Calculated properties

Q: What does r²SCAN+SOC give for C12H12Cl3NO2 (space group P-1)?
A: The valence-band spin splitting Δ_v is 0.00 meV, the valence-band spin-splitting strength α_v is 0.00 eV Å, the magnitude of the conduction-band spin splitting is 0.00 meV and the conduction-band spin-splitting coefficient α is 0.00 eV Å.

Q: What does r²SCAN+SOC give for Ca2ScGaTe5 (space group Cmc21)?
A: The valence-band spin splitting Δ_v is 0.00 meV, the valence-band spin-splitting strength α_v is 0.09 eV Å, the magnitude of the conduction-band spin splitting is 4 meV and the conduction-band spin-splitting coefficient α is 0.35 eV Å.

Task: estimate the r²SCAN+SOC result for PbGa2O4 (space group Ama2).
Answer: valence-band spin splitting Δ_v 15 meV, valence-band spin-splitting strength α_v 0.11 eV Å, magnitude of the conduction-band spin splitting 220 meV and conduction-band spin-splitting coefficient α 1.1 eV Å

Q: What does r²SCAN+SOC give for SrAgCuSe2 (space group C2/m)?
A: The valence-band spin splitting Δ_v is 0.00 meV, the valence-band spin-splitting strength α_v is 0.00 eV Å, the magnitude of the conduction-band spin splitting is 0.00 meV and the conduction-band spin-splitting coefficient α is 0.00 eV Å.